crystal; space group; functional; Δn (HSE06); HSE06 refractive index
Zn2TiGeN4; I-4; HSE06, on the structure from r2SCAN, of the electrons alone, at long wavelengths; 0.048; 2.443